Computed values

LaRh2Zn9 [I4_1/amd, tetragonal] by r2SCAN => electrons per atom (filled shells, Zn 3d) 10, band centre from the Fermi level (filled shells, Zn 3d) -7.49 eV
MnV4S8 [F-43m, cubic] by r2SCAN => electrons per atom (filled shells, Mn 3d) 5.3, band centre from the valence band top (filled shells, Mn 3d) -2.84 eV, electrons per atom (filled shells, V 3d) 3.7, band centre from the valence band top (filled shells, V 3d) -2.47 eV, electrons per atom (filled shells, S 3p) 4.6, band centre from the valence band top (filled shells, S 3p) -3.37 eV
Pb2HgNpO8 [Cmmm, orthorhombic] by r2SCAN => electrons per atom (filled shells, Np 6d) 1.6, band centre from the valence band top (filled shells, Np 6d) -3.63 eV, electrons per atom (filled shells, Np 5f) 3.6, band centre from the valence band top (filled shells, Np 5f) -1.58 eV, electrons per atom (filled shells, O 2p) 4.7, band centre from the valence band top (filled shells, O 2p) -2.48 eV
KSbH2Br8 [P-1, triclinic] by r2SCAN+rVV10 => electrons per atom (filled shells, K 3p) 6.0, band centre from the valence band top (filled shells, K 3p) -12.15 eV, electrons per atom (filled shells, Sb 5s) 1.4, band centre from the valence band top (filled shells, Sb 5s) -9.75 eV, electrons per atom (filled shells, Sb 5p) 2.4, electrons per atom (filled shells, H 1s) 0.5
Rb5PTe [P4/mmm, tetragonal] by r2SCAN+rVV10 => electrons per atom (filled shells, Te 5p) 5.3, band centre from the valence band top (filled shells, Te 5p) -2.33 eV
V3Zn2N [P4_132, cubic] by r2SCAN => electrons per atom (filled shells, V 3d) 4.0, band centre from the Fermi level (filled shells, V 3d) -2.03 eV, electrons per atom (filled shells, Zn 3d) 9.9, band centre from the Fermi level (filled shells, Zn 3d) -7.64 eV, electrons per atom (filled shells, N 2p) 4.2, band centre from the Fermi level (filled shells, N 2p) -5.73 eV
Sr2CuZnGa2 [Ibam, orthorhombic] by r2SCAN => electrons per atom (filled shells, Cu 3d) 9.7, band centre from the Fermi level (filled shells, Cu 3d) -3.03 eV, electrons per atom (filled shells, Zn 3d) 10, band centre from the Fermi level (filled shells, Zn 3d) -7.40 eV, electrons per atom (filled shells, Ga 4s) 1.6, band centre from the Fermi level (filled shells, Ga 4s) -6.07 eV
Sc6Ni18Ge11 [Immm, orthorhombic] by r2SCAN => electrons per atom (filled shells, Sc 3d) 2.0, band centre from the Fermi level (filled shells, Sc 3d) -2.62 eV, electrons per atom (filled shells, Ni 3d) 8.9, band centre from the Fermi level (filled shells, Ni 3d) -2.19 eV, electrons per atom (filled shells, Ge 4s) 1.4, band centre from the Fermi level (filled shells, Ge 4s) -9.79 eV
HfNb2C2 [Immm, orthorhombic] by r2SCAN => electrons per atom (filled shells, Hf 5d) 2.9, band centre from the Fermi level (filled shells, Hf 5d) -2.89 eV, electrons per atom (filled shells, Nb 4d) 4.0, band centre from the Fermi level (filled shells, Nb 4d) -3.12 eV, electrons per atom (filled shells, C 2p) 3.2, band centre from the Fermi level (filled shells, C 2p) -4.06 eV
Cs3Ca2PaS6 [C2/m] by r2SCAN+rVV10 => electrons per atom (filled shells, Cs 5p) 6.0, band centre from the valence band top (filled shells, Cs 5p) -7.72 eV, electrons per atom (filled shells, Pa 6d) 2.8, electrons per atom (filled shells, Pa 5f) 1.7, band centre from the valence band top (filled shells, Pa 5f) -0.61 eV, electrons per atom (filled shells, S 3p) 5.0
La2NIBr2 [C2/m, monoclinic] by r2SCAN+rVV10 => electrons per atom (filled shells, La 5d) 1.6, band centre from the valence band top (filled shells, La 5d) -2.02 eV, electrons per atom (filled shells, La 4f) 0.2, band centre from the valence band top (filled shells, La 4f) -1.05 eV, electrons per atom (filled shells, N 2p) 3.9, band centre from the valence band top (filled shells, N 2p) -0.77 eV
LaNiAl11 [C2/m] by r2SCAN => electrons per atom (filled shells, La 5d) 2.5, band centre from the Fermi level (filled shells, La 5d) -2.75 eV, electrons per atom (filled shells, La 4f) 0.2, band centre from the Fermi level (filled shells, La 4f) -1.19 eV, electrons per atom (filled shells, Ni 3d) 8.9, band centre from the Fermi level (filled shells, Ni 3d) -2.55 eV
Tl4SnSe4 [P2_1/c, monoclinic] by r2SCAN+rVV10 => electrons per atom (filled shells, Tl 6s) 1.8, band centre from the valence band top (filled shells, Tl 6s) -4.46 eV, electrons per atom (filled shells, Tl 6p) 1.0, electrons per atom (filled shells, Sn 5s) 1.2, band centre from the valence band top (filled shells, Sn 5s) -7.93 eV, electrons per atom (filled shells, Sn 5p) 2.0
Mn2Pt9Sb [P4/mmm] by r2SCAN => electrons per atom (filled shells, Sb 5p) 3.0, band centre from the Fermi level (filled shells, Sb 5p) -5.76 eV
Y4C7 [P21/c] by r2SCAN => electrons per atom (filled shells, Y 4d) 1.7, band centre from the valence band top (filled shells, Y 4d) -3.01 eV, electrons per atom (filled shells, C 2p) 3.2, band centre from the valence band top (filled shells, C 2p) -3.97 eV
C7H7AgO3S [P2_1/c, monoclinic] by r2SCAN+rVV10 => electrons per atom (filled shells, Ag 4d) 9.9, band centre from the valence band top (filled shells, Ag 4d) -1.34 eV, electrons per atom (filled shells, H 1s) 0.7, band centre from the valence band top (filled shells, H 1s) -5.66 eV, electrons per atom (filled shells, C 2p) 2.9, band centre from the valence band top (filled shells, C 2p) -4.85 eV